DFT results

## amorphous InGaZnO4 of low density (4.75 g/cm³), O atom (bonded to 3 Ga; 2.65 Å from the defect) at an O vacancy holding two H (charge 0; as two H on metals; the missing O was bonded to 1 Ga and 2 Zn; nearest metals Ga at 1.8 Å, Zn at 2.0 Å, Zn at 2.8 Å, In at 2.9 Å and Ga at 3.7 Å)
DFT-r2SCAN results
remark: not checked against measurements; a learned potential made the glass; with the core hole its sign may differ
initial-state O 1s binding-energy shift (relative to its element's mean in the defect-free film): -0.24 eV
initial-state O 1s binding-energy shift (relative to the same atom without the defect): -0.58 eV